Computed values

Within r²SCAN+rVV10, shcherbinaite (vanadia) is found to have a bulk modulus of 79 GPa. Measurements on it find a bulk modulus of 50 GPa.

Within r²SCAN+rVV10 shifted to the HSE06 gap, SrScInCl6 [P-31c] is found to have a refractive index in the long-wavelength limit of 1.82, an optical dielectric constant of 3.30, a n(589 nm) of 1.87, a long-wavelength refractive-index anisotropy of 0.017, a 589 nm birefringence of 0.016 and an Abbe's number of 19.

FeBe12 [I4/mmm] was studied in r²SCAN, where its C11 equals 338 GPa, its C12 equals 3.0 GPa, its C13 equals 22.6 GPa, its C33 equals 309 GPa, its C44 equals 108 GPa and its C66 equals 113 GPa.

Within r²SCAN+rVV10, C8H24Cl2N2O [C2/c] is found to have a computed min. direct gap of 5.97 eV.